Simulation summary

[PET-MAD corrected by r²SCAN, by heating in classical dynamics] beryllium vanadium oxide (BeV2O6) (space group P-1, triclinic), temperature: 800: first structural phase transition temperature (change in average-structure symmetry, MD with a DFT-corrected MLIP) = 75 K